First-principles data

Formula & System & Theory & Remark & Result \\
\hline
gas-phase dissociative electron attachment e⁻ + SiH(NEt2) → Si(NEt2)⁻ + H & - & PBE0-D3(BJ)//ωB97X-D3(BJ) & not checked against measurements; a ground state's spin is unsure & thermodynamic threshold (T = 0 K) 2.81 eV \\
amorphous InGaZnO4 & Ga atom (bonded to 4 O; 3.32 Å from the defect) at an O vacancy (charge 0; the missing O was bonded to 1 In, 1 Ga and 2 Zn; nearest metals Zn at 1.5 Å, Ga at 2.0 Å, Zn at 2.3 Å, In at 2.9 Å and Ga at 3.3 Å) & r2SCAN & not checked against measurements; a learned potential made the glass; with the core hole its sign may differ & ΔE$_{B}$(Ga 1s, initial state) with respect to the pristine-film Ga average -0.04 eV; initial-state gallium 1s core-electron binding energy minus that of the same atom without the defect -0.04 eV \\
elementary step cyclo[CH(SiH$_{3}$)CHCHCHCH]_ads → Cp_ads + SiH$_{3}$_ads at the cobalt/silicon-terminated CoSi(100) surface & - & rev-vdW-DF2 & this method missed its lab check; it probably has a faster way to split & activation barrier relative to the adsorbed reactant 0.70 eV; transition-state level on the energy profile, with the gas-phase reactant as zero -1.42 eV \\
amorphous SiO2 with 4.1 OH per nm² & reaction Ru(PhEt)(Et-chd) → Ru(PhEt)* + Et-chd (Ru(PhEt)(Et-chd) = (1-ethyl-1,4-cyclohexadiene)(ethylbenzene)ruthenium) at a full inhibitor layer of acetic acid (bound by AcOH + OH* → C2H3O2* + H2O; 3.4 per nm²), 1.45 nm² cell & HSE06-D3(BJ)//r2SCAN+rVV10 & not checked against measurements; one patch of a glass that a learned potential made; the slab has a lower form & ΔE, separated reactants → separated products 2.24 eV \\
Ir(MeCp)(chd) adsorbed on Ir(111) precovered with 5.6 NH per nm² & 1.61 nm² cell, chd: 1,3-cyclohexadiene & rev-vdW-DF2 & the layer has a lower arrangement that the search missed; the search may have missed a lower arrangement of the layer & Bader net charge Q$_{ads}$ -0.04 e; work function change upon adsorption, ΔΦ -0.08 eV; highest harmonic wavenumber of the adsorbate 3149 cm-1 \\
reaction Mo(CH2CHCH2)Cp(CO)2* → Mo(CH2CHCH2)(CO)2* + (Cp)* on Mo(110) precovered with 1.7 CH2CHCH2 per nm² & cell cross-section 1.75 nm^2 & rev-vdW-DF2 & this method missed its lab check on clean surfaces' barriers; an adsorbed state may be short-lived; a lower path may have been missed; only an estimate, as no saddle converged; DFT didn't follow the whole path & activation barrier relative to the adsorbed reactant 2.95 eV \\
pristine CoSi$_{2}$(111) terminated by a complete Si–Co–Si triple layer & F atom (bonded to Si of the surface; one of 2 alike) of reacted MoF6 (split into F4Mo (on Co and Si) and 2 × F (on Si)), coverage 0.91 × 10¹⁴ cm⁻² & PBEsol ΔSCF on r2SCAN+rVV10 geometries & not checked against measurements; other products may be lower & ΔBE(F 1s) vs. F bonded to Mo in MoF$_{6}$(g) (adsorbate-free surface work function Φ added) -3.16 eV \\
P42/nmc-phase HfO$_{2}$ whose cation sites are 6.25% Y and whose O sites are 1.56% vacant, the vacancies compensating the dopant & Hf$_{30}$Y$_{2}$O$_{63}$ SQS supercell, one configuration, matched to the polar phase's (001) plane at +2% biaxial strain, own lowest-energy orientation & r2SCAN & not checked against measurements; the tetragonal cell is distorted, and is tetragonal only on average & one third of the trace of the optical dielectric tensor 4.50 \\